{"compound": "surface reaction CHF2_ads → CF2_ads + H_ads on single-crystal Ir(211)", "method": "harmonic transition-state theory on r2SCAN+rVV10//rev-vdW-DF2", "remark": "the same calculation in rev-vdW-DF2 missed its lab check on barriers; the saddle is mainly another motion than the bond's breaking", "200 °C forward rate constant, log10(k/s⁻¹)": 10.0, "300 °C forward rate constant, log10(k/s⁻¹)": 10.4, "400 °C forward rate constant, log10(k/s⁻¹)": 10.7, "300 °C reverse rate constant per site at unit coverages, log10(k/s⁻¹)": 2.2}
{"compound": "Y- and Ta-codoped o-ZrO2 (Pca2₁), Y at 6.25% and Ta at 6.25% of the cation sublattice", "system": "σ = 0, Zr28Y2Ta2O64 SQS (one configuration), homogeneous P reversal through Pbcm, O anions traversing the metal planes", "method": "LDA", "remark": "the same calculation in r2SCAN+rVV10 missed its lab check; real films switch at far lower fields", "intrinsic coercive field from max. dE/dP along the path, forward switching [MV/cm]": 14.6, "ideal coercive field from the steepest point of the switching energy profile, backward [MV/cm]": 14.9}
{"compound": "amorphous SiO2 film surface with an areal OH density of 4.1/nm²", "system": "reaction O-[C5H13O2Si]* + HfCp(NMe2)3 → O-Hf(C5H5)(NMe2)2* + [C5H13O2Si]NMe2 (HfCp(NMe2)3 = (cyclopentadienyl)tris(dimethylamido)hafnium) at a full inhibitor layer of trimethoxy(propyl)silane (bound by Si(nPr)(OMe)3 + H* → SiC5H13O2* + CH4O; 2.8 per nm²), less one molecule per cell,, 1.45 nm² periodic slab model", "method": "r2SCAN+rVV10", "remark": "not checked against measurements; an unconfirmed saddle; one patch of a glass that a learned potential made; the slab has a lower form", "TS energy relative to separated reactants [eV]": 1.57, "energy barrier with respect to the adsorbed state [eV]": 2.50}
{"compound": "InGaZnO4 quenched into the amorphous state at 3 K ps⁻¹", "system": "O atom (bonded to 2 In and 1 Zn; 2.73 Å from the defect) at an O vacancy holding one H (charge -1; as H on metal; the missing O was bonded to 2 In and 1 Ga; nearest metals Ga at 1.5 Å, In at 1.8 Å, In at 2.3 Å, Zn at 3.1 Å and Zn at 3.2 Å)", "method": "HSE06 on r2SCAN geometries", "remark": "such values missed their lab check; a learned potential made the glass; it may ionize in a larger cell; metals trap two of the electrons, and in HSE06 such forms are almost never as stable as charge +1", "C_Q (e²qQ/h) of ¹⁷O [MHz]": 5.41}
{"compound": "[Cu(HSO4)(H2O)3] dissolved in water", "system": "distorted seesaw, singlet, ligand bound by 1 sulfuryl O, protonated at sulfuryl O; ligand, in any protonation state: sulfate", "method": "B3LYP-D4/C-PCM with no outer waters", "bond length from Cu to the ligand's sulfuryl O [Å]": 2.352, "shortest Cu–OH2 bond length [angstrom]": 1.996, "longest Cu–OH2 bond length [angstrom]": 2.408}
{"compound": "surface reaction CH3C(CH)CC(CH)CH3* + O* ⟶ CH3C(C)CC(CH)CH3* + OH* on the Ru(10-11) slab", "method": "harmonic transition-state theory on rev-vdW-DF2", "remark": "this method missed its lab check on barriers; close to its periodic image, so may depend on the cell's size", "common logarithm of the rate constant of the forward reaction in s⁻¹ per site, at 200 °C and unit coverages": 0.7, "common logarithm of the rate constant of the forward reaction in s⁻¹ per site, at 300 °C and unit coverages": 2.9, "common logarithm of the rate constant of the forward reaction in s⁻¹ per site, at 400 °C and unit coverages": 4.5, "300 °C reverse rate constant per site at unit coverages, log10(k/s⁻¹)": 4.9}
{"compound": "gas-phase DEA channel NH2OH + e⁻ → NH2⁻ + OH", "system": "parent molecule: hydroxylamine", "method": "PBE0-D3(BJ)//ωB97X-D3(BJ)", "remark": "not checked against measurements", "minimum energy thermochemically required for the reaction at 0 K [eV]": 2.05}
{"compound": "amorphous In-Ga-Zn oxide (In:Ga:Zn = 2:2:1)", "system": "Zn atom (bonded to 4 O; 2.55 Å from the defect) at interstitial H (charge -1; as a hydroxyl; nearest metals Zn at 2.4 Å, Zn at 2.5 Å, In at 2.8 Å, In at 2.9 Å and In at 2.9 Å)", "method": "LAK on r2SCAN geometries", "remark": "such values missed their lab check; a learned potential made the glass; metals trap two of the electrons, and in HSE06 such forms are almost never as stable as charge +1; includes a lasting rearrangement of the glass", "⁶⁷Zn quadrupole coupling constant (C_Q) [MHz]": 34.9}
{"compound": "H migration toward the Si-terminated (111) face of NiSi2 from below", "system": "the most weakly bound atom of an adsorbed layer of 9.8 H atoms/nm² (5 per cell), with the others left on the surface, from its most stable site up to 2.58 Å deep to that on the surface, no tunneling", "method": "rev-vdW-DF2 + harmonic transition-state theory", "remark": "not checked against measurements", "common logarithm of the first-order rate constant (s⁻¹) at 200 °C": 10.2, "common logarithm of the first-order rate constant (s⁻¹) at 300 °C": 10.8, "common logarithm of the first-order rate constant (s⁻¹) at 400 °C": 11.1}
{"compound": "anatase TiO2 with 1 Al for Ti and 1 P for Ti in 16 formula units", "system": "lowest arrangement found, stress-free, space group P1, the ideal anatase cell's axes a ≤ b, single domain at 0 K and fixed strain", "method": "LDA", "remark": "the same calculation in r2SCAN+rVV10 missed its lab check; the cell is polar, so this may be a frozen ferroelectric's response; one mode may be slightly unstable", "secant permittivity along b between ±1 MV/cm": 39.1, "electric-field-induced polarisation at 1 MV/cm along the stiffer of +b and −b [μC/cm2]": 3.37, "stored energy density at 1 MV/cm along the b axis for the stiffer field polarity [J/cm³]": 1.68, "field-induced polarization at 1 MV/cm along b in the softer sense [μC/cm2]": 3.39, "stored energy density U under an electric field of 1 MV/cm in the more polarizable sense along b [J/cm³]": 1.69}
{"compound": "bare Mo(110)", "system": "surface Mo atom (bonded to H and 10 Mo, and to 2 C of the adsorbate; 0.1 Å above the adsorbate-free surface's top heavy atom) beside the adsorbed product of the step Et* → CH2=CH2* + H* (earlier: Et is adsorbed alone), coverage 0.89 per nm²", "method": "r2SCAN+rVV10", "remark": "the product may have lower forms", "bonded Mo–H distance [angstrom]": 2.03, "smallest bond length d(Mo–Mo) [angstrom]": 2.69, "longest Mo-Mo bond distance [angstrom]": 3.19, "shortest surface–adsorbate Mo–C distance [angstrom]": 2.18, "longest Mo–C bond length to the adsorbate [angstrom]": 2.39}
{"compound": "ionizing electron–Ir(N2) collision yielding N2⁺ + Ir + 2e in the gas phase", "method": "r2SCAN-D4//ωB97X-D3(BJ)", "remark": "not checked against measurements", "minimum energy thermochemically required for the reaction at 0 K [eV]": 16.88}
{"compound": "the gas-phase reaction Zr(NCO)(OMe)3 → Zr(OMe)3 + NCO", "method": "a collision-limit estimate on ωB97M(2)//PBE0-D3(BJ)", "remark": "not checked against measurements", "upper bound on log10(k∞/s⁻¹) at 200 °C": -36.7, "upper bound on log10(k∞/s⁻¹) at 300 °C": -26.8, "upper bound on log10(k∞/s⁻¹) at 400 °C": -19.9}
{"compound": "monoclinic HfO2", "system": "point defect H(i), 1 × 10²⁰ defects per cm³ in the -1 charge state, phonon-carrier scattering not included, axes chosen so that a < b < c", "method": "r2SCAN + T-matrix and Boltzmann transport", "remark": "this method missed its lab check on dopants that give free carriers; the defect's scattering is probably a little low; the host's anharmonic force constants fit less well than usual", "lattice thermal conductivity κ_lat in the [100] direction at 300 K [W m-1 K-1]": 11.6, "lattice thermal conductivity along the b axis at 300 K [W m-1 K-1]": 12.9, "κph (⊥ ab, T = 300 K) [W m-1 K-1]": 9.90}
{"compound": "alpha-Al2O3", "space_group": "R-3c, no. 167", "system": "point defect Fe(Al), charge -1, spin 2, about C1 symmetry, nucleus: O with 3 Al at 1.81 to 1.93 Å and 1 Fe at 2.14 Å, 2.14 Å from the atom with the most spin, mean of 3 alike", "method": "r2SCAN on HSE06 geometries", "remark": "in a test radical the isotropic part was over 25% off the all-electron value", "¹⁷O isotropic hyperfine coupling constant [MHz]": -11.6, "anisotropic part b of the ¹⁷O hyperfine interaction (A∥ = a_iso + 2b) [MHz]": -2.43}
{"compound": "bare Cu(111)", "system": "reaction HfCp(NMe2)3 → Hf(C5H5)(NMe2)2* + NMe2* (HfCp(NMe2)3 = (cyclopentadienyl)tris(dimethylamido)hafnium) at a full inhibitor layer of pyrrole (bound by pyrrole → C4H4N* + ½ H2; 4.0 per nm²), less one molecule per cell,, 1.48 nm² cell, gas at 10 Pa", "method": "transition-state theory on r2SCAN+rVV10", "remark": "not checked against measurements; a surface atom is drawn up, over an unknown barrier; from a constrained structure, not a true saddle; the inhibitors move aside, over an unknown barrier; the product can fall back, so it assumes a further step that takes 1 s; with estimated vibrations", "log10 of the site-normalized net reaction rate in s⁻¹ at 150 °C, with competing channels neglected": -16.8, "log10 of the site-normalized net reaction rate in s⁻¹ at 250 °C, with competing channels neglected": -16.9, "log10 of the site-normalized net reaction rate in s⁻¹ at 350 °C, with competing channels neglected": -16.9}